First-principles data

single Si adatom on C11b MoSi₂(110) with mixed Mo/Si termination, surface reconstruction not considered | r2SCAN + transition-state theory with r2SCAN vibrations (remark: this method missed its lab check on pure metals' adatoms; this ideal face wouldn't be stable in equilibrium) | log₁₀(D⊥ / cm² s⁻¹) of the defect at 300 °C, perpendicular to [1̄10]: -8.7
surface V_Si on LaSi₂(101) (ThSi₂ prototype, Si termination), most stable of the surface-atom displacements tried in the original surface cell | r2SCAN + transition-state theory with r2SCAN vibrations (remark: this method missed its lab check on pure metals' adatoms; this form of the face wouldn't be stable in equilibrium) | log10 D of the defect itself, not weighted by its concentration, in cm²/s at 300 °C along [010]: -8.0